Computed values

Compound & Symmetry & System & Functional & min. optical phonon freq. at Γ (imag. as negative) [1/cm] \\
\hline
Ca2Rh3As & R-3m & +0.5% biaxial strain in the (0001) plane & PET-OMAD-S (machine-learned potential) & 97.39 \\